DFT results

In1 Se2, free-standing 2D crystal
functional: r²SCAN
electron affinity χ: 4.9 eV

PbClI (P3m1), sheet, 1 layer
functional: r2SCAN+rVV10
remark: doubtful
electron affinity χ: 3.6 eV

Al2 As4 Ga3 P1 (010) (Cm, No. 8), slab thickness = 8.0 Å
functional: HSE06
electron affinity χ: 3.9 eV

Bi2 La1 Y1 (112̄0) (R3̄m, No. 166), slab thickness = 4.5 Å
functional: GGA-PBEsol
electron affinity χ: 3.5 eV

As1 Ga1 In4 P4 (010) (Imm2, No. 44), slab thickness = 8.2 Å
functional: GGA-PBEsol
electron affinity χ: 4.0 eV

Ca2CdBi2 (Cmc21), (100) surface, 7.1 Å film
functional: vdW-DF2
electron affinity χ: 4.1 eV

I1 O6 Pt1 Rb1 (112̄0) (P312, No. 149), slab thickness = 7.8 Å
functional: TM
electron affinity χ: 5.0 eV

Hg1 Te3 Zn2 (112̄0) (P3m1, No. 156), slab thickness = 4.4 Å
functional: HSE06@PBE
electron affinity χ: 3.1 eV

Bi1 Ga1 Sb2 Se6 (Cm, No. 8), free-standing 2D crystal, 2L
functional: HSE06
remark: doubtful
electron affinity χ: 4.9 eV

EuCoO3 (Pnma), (001) surface, 10.5 Å film
functional: HSE06
remark: doubtful
electron affinity χ: 4.7 eV

elpasolite Rb₂NaCrF₆ (110), slab thickness = 8.9 Å
functional: GGA-PBEsol
electron affinity χ: 2.7 eV

Ca2 O7 V2 (110) (C2/m, No. 12), slab thickness = 11.2 Å
functional: GGA-PBEsol
electron affinity χ: 3.6 eV